First-principles data

* beta-Si$_{3}$N$_{4}$, Mg incorporated on the Si sublattice adjacent to a Si-on-N antisite (Mg$_{\mathrm{Si}}$–Si$_{\mathrm{N}}$), on N bonded to 3 Si at 1.74 Å on average, magnetization 0 μB per cell at charge +3 and 1 μB per cell at charge +2: DD-r2SCAN (remark: it has rearranged away from the named sites; one vibration describes it poorly; such values missed their lab check) S (q = +3, from the q = +2 geometry) 39, effective mode energy in charge state +3, one-dimensional +3/+2 configuration coordinate 22 meV, S (q = +2, from the q = +3 geometry) 40, effective mode energy in charge state +2, one-dimensional +3/+2 configuration coordinate 25 meV, PL FWHM (0 K, electron capture, initial charge +3) 0.44 eV, emission linewidth at 0 K for hole capture by the +2 charge state 0.45 eV
* hexagonal GeO$_{2}$, F incorporated on the O sublattice (F$_{\mathrm{O}}$), total spin moment of 0 μB in the +1 charge state and 1 μB in the 0 charge state: DD-r2SCAN (remark: one charge is never the lowest (negative U); one vibration describes it poorly; such values missed their lab check) S (q = +1, from the q = 0 geometry) 90, effective mode energy in charge state +1, one-dimensional +1/0 configuration coordinate 28 meV, effective mode energy in charge state 0, one-dimensional +1/0 configuration coordinate 22 meV, emission linewidth at 0 K for hole capture by the 0 charge state 0.57 eV
* MgO (space group Fm-3m), Pt on Mg's site, net spin 1 μB at charge -1 and 0 μB at charge -2: DD-r2SCAN (remark: one vibration describes it poorly; such values missed their lab check) S (q = -1, from the q = -2 geometry) 130, effective mode energy in charge state -1, one-dimensional -1/-2 configuration coordinate 16 meV, S (q = -2, from the q = -1 geometry) 100, effective mode energy in charge state -2, one-dimensional -1/-2 configuration coordinate 19 meV, emission linewidth at 0 K for hole capture by the -2 charge state 0.51 eV
* cubic C (space group Fd$\bar{3}$m, no. 227), substitutional B atom adjacent to a H interstitial (B$_{\mathrm{C}}$–H$_{\mathrm{i}}$), total spin moment of 0 μB in the 0 charge state and 1 μB in the -1 charge state: HSE06 hybrid DFT (remark: the pair isn't bound at some charges; one vibration describes it poorly; from an extrapolated curve; such values missed their lab check) S (q = -1, from the q = 0 geometry) 22
* anatase TiO$_{2}$ (space group I4$_{1}$/amd, no. 141), N incorporated on the O sublattice (N$_{\mathrm{O}}$), N↑ − N↓ equivalent to 1 μB at q = +4 and 2 μB at q = +3, higher-lying local minimum at q = +4: HISS (remark: it has rearranged away from the named sites; one charge is never the lowest (negative U); one vibration describes it poorly; such values missed their lab check) S (q = +4, from the q = +3 geometry) 29, effective mode energy in charge state +4, one-dimensional +4/+3 configuration coordinate 93 meV, effective mode energy in charge state +3, one-dimensional +4/+3 configuration coordinate 38 meV
* alpha-quartz SiO$_{2}$, S incorporated on the O sublattice adjacent to a H interstitial (S$_{\mathrm{O}}$–H$_{\mathrm{i}}$), N↑ − N↓ equivalent to 0 μB at q = +1 and 1 μB at q = 0, higher-lying local minimum at q = 0: HISS (remark: a lower electronic state was found; one charge is never the lowest (negative U); one vibration describes it poorly; such values missed their lab check) S (q = +1, from the q = 0 geometry) 55, effective mode energy in charge state +1, one-dimensional +1/0 configuration coordinate 87 meV, S (q = 0, from the q = +1 geometry) 41, effective mode energy in charge state 0, one-dimensional +1/0 configuration coordinate 50 meV, emission linewidth at 0 K for hole capture by the 0 charge state 0.96 eV
* zincblende GaAs (space group F$\bar{4}$3m, no. 216), S incorporated on the As sublattice adjacent to an As vacancy (S$_{\mathrm{As}}$–V$_{\mathrm{As}}$), total spin moment of 0 μB in the 0 charge state and 1 μB in the -1 charge state: HISS (remark: the same atoms are lower as another defect; it has rearranged away from the named sites; one vibration describes it poorly; such values missed their lab check) S (q = 0, from the q = -1 geometry) 50, effective mode energy in charge state 0, one-dimensional 0/-1 configuration coordinate 12 meV, S (q = -1, from the q = 0 geometry) 91, effective mode energy in charge state -1, one-dimensional 0/-1 configuration coordinate 10 meV, emission linewidth at 0 K for hole capture by the -1 charge state 0.07 eV
* cubic Sc$_{2}$O$_{3}$, N incorporated on the O sublattice (N$_{\mathrm{O}}$), total spin moment of 0 μB in the +1 charge state and 1 μB in the 0 charge state: HISS (remark: a lower electronic state was found; one vibration describes it poorly; such values missed their lab check) S (q = +1, from the q = 0 geometry) 30, effective mode energy in charge state +1, one-dimensional +1/0 configuration coordinate 84 meV, S (q = 0, from the q = +1 geometry) 86, effective mode energy in charge state 0, one-dimensional +1/0 configuration coordinate 49 meV
* rhombohedral perovskite LaAlO$_{3}$, N incorporated on the O sublattice (N$_{\mathrm{O}}$), N↑ − N↓ equivalent to 0 μB at q = +3 and 1 μB at q = +2, higher-lying local minimum at q = +3: DD-r2SCAN (remark: a lower electronic state was found; one charge is never the lowest (negative U); one vibration describes it poorly; such values missed their lab check) S (q = +3, from the q = +2 geometry) 25, effective mode energy in charge state +3, one-dimensional +3/+2 configuration coordinate 54 meV, effective mode energy in charge state +2, one-dimensional +3/+2 configuration coordinate 36 meV
* 4H-SiC, P incorporated on the C sublattice adjacent to a native C interstitial (P$_{\mathrm{C}}$–C$_{\mathrm{i}}$), at the k site of the C sublattice, magnetization 0 μB (charge state +3) and 1 μB (charge state +2), metastable geometry in charge state +3: DD-r2SCAN (remark: it has rearranged away from the named sites; the pair isn't bound at some charges; one vibration describes it poorly; such values missed their lab check) S (q = +3, from the q = +2 geometry) 17, effective mode energy in charge state +3, one-dimensional +3/+2 configuration coordinate 41 meV, S (q = +2, from the q = +3 geometry) 12, effective mode energy in charge state +2, one-dimensional +3/+2 configuration coordinate 61 meV
* beta-Ga$_{2}$O$_{3}$ (space group C2/m, no. 12), Ca incorporated on the Ga sublattice adjacent to an O vacancy (Ca$_{\mathrm{Ga}}$–V$_{\mathrm{O}}$), O site with 3 Ga neighbours at a mean 1.91 Å and Ga site with 6 O neighbours at a mean 2.00 Å, magnetic moment 0 μ_B at q = +1 and 1 μ_B at q = 0: r2SCAN meta-GGA (remark: one charge is never the lowest (negative U); one vibration describes it poorly; from an extrapolated curve; such values missed their lab check) S (q = 0, from the q = +1 geometry) 100
* alpha-Al$_{2}$O$_{3}$, Zn incorporated on the Al sublattice adjacent to a H interstitial (Zn$_{\mathrm{Al}}$–H$_{\mathrm{i}}$), total spin moment of 2 μB in the +2 charge state and 1 μB in the +1 charge state: HSE06 hybrid DFT (remark: it has rearranged away from the named sites; one vibration describes it poorly; from an extrapolated curve; such values missed their lab check) S (q = +2, from the q = +1 geometry) 50
* monoclinic InGaZnO$_{4}$ (space group P2/m, no. 10), Si incorporated on the Ga sublattice adjacent to a F interstitial (Si$_{\mathrm{Ga}}$–F$_{\mathrm{i}}$), ordered cations, spin moment of 1 μB in the +1 charge state and 0 μB in the 0 charge state, with the 0 state in a metastable geometry: HSE06 hybrid DFT (remark: the same atoms are lower as another defect; one vibration describes it poorly; from an extrapolated curve; such values missed their lab check) S (q = +1, from the q = 0 geometry) 49
* monoclinic HfO$_{2}$, Mg incorporated on the Hf sublattice adjacent to a H interstitial (Mg$_{\mathrm{Hf}}$–H$_{\mathrm{i}}$), N↑ − N↓ equivalent to 1 μB at q = -2 and 0 μB at q = -3, higher-lying local minimum at q = -2: DD-r2SCAN (remark: one charge is never the lowest (negative U); the pair isn't bound at some charges; one vibration describes it poorly; such values missed their lab check) S (q = -2, from the q = -3 geometry) 22, effective mode energy in charge state -2, one-dimensional -2/-3 configuration coordinate 89 meV, S (q = -3, from the q = -2 geometry) 67, effective mode energy in charge state -3, one-dimensional -2/-3 configuration coordinate 48 meV
* zinc-blende ZnS (space group F-43m), interstitial H, net spin 0 μB at charge +1 and 1 μB at charge 0: HISS (remark: a lower electronic state was found; one charge is never the lowest (negative U); one vibration describes it poorly; such values missed their lab check) S (q = +1, from the q = 0 geometry) 130, effective mode energy in charge state +1, one-dimensional +1/0 configuration coordinate 28 meV, effective mode energy in charge state 0, one-dimensional +1/0 configuration coordinate 28 meV
* α-GaN, Sc incorporated on the Ga sublattice adjacent to a F interstitial (Sc$_{\mathrm{Ga}}$–F$_{\mathrm{i}}$), total spin moment of 0 μB in the +1 charge state and 1 μB in the 0 charge state: HSE06 hybrid DFT (remark: the same atoms are lower as another defect; one charge is never the lowest (negative U); one vibration describes it poorly; from an extrapolated curve; such values missed their lab check) S (q = +1, from the q = 0 geometry) 56, S (q = 0, from the q = +1 geometry) 110